Simulation summary

According to HSE06 hybrid DFT, RbSc5Se4Te4 (space group Cm) (remark: doubtful: it includes the strain energy of another functional's geometry) has an energy of mixing from RbSc5Te8 and RbSc5Se8 in the C2/m structure of 13.98 meV/atom.
At the HSE06 hybrid DFT level, RbSc5Te7Se (space group Cm) (remark: doubtful: it includes the strain energy of another functional's geometry) shows an energy of mixing from RbSc5Te8 and RbSc5Se8 in the C2/m structure of -3.604 meV/atom.